{"formula": "silver(I) orthoborate", "sg": "No. 155", "case": "r2SCAN structure", "xc": "r2SCAN + spin-orbit coupling + Boltzmann transport with a constant mean free path", "remark": "the same calculation in r2SCAN missed its lab check; the lattice has imaginary phonons at 295 K in one or more functionals", "295 K Hall concentration (unsigned, from the mean Hall coefficient) [×10²² cm⁻³]": 0.383, "μ_Hall/ℓ (T = 295 K, MFP ℓ in nm) [cm²/Vs]": 1.31}